Computed values

[PBE+D3(BJ)] hexagonal HgS (space group P6₃mc) (remark: doubtful: it includes the strain energy of another functional's geometry): enthalpy of formation = -0.24 eV per atom [observed: HgS (cinnabar (red), P3121): formation enthalpy = -13.9 kcal/mol]
[PBEsol] SnGe (space group F-43m): enthalpy of formation = 0.05 eV per atom